Computed values

largely disordered Y3Ni on amorphous Al2O3 with 2 O/nm² between them by r²SCAN (remark: a learned potential made the glass; this method failed its lab check) => Φ$_{m}$,eff 3.354 eV